Computed values

| compound | symmetry | functional | remark | alloy formation enthalpy from the R-3m parent compounds In2Te3 and Sb2Te3 [meV/atom] |
|---|---|---|---|---|
| monoclinic InSbTe3 | P2/m, #10 | PET-MAD-S 1.6 (machine-learned potential) | doubtful: it includes the strain energy of another functional's geometry | -6.015 |
| monoclinic InSb3Te6 | Pm, #6 | r2SCAN+D3(BJ) | - | -2.848 |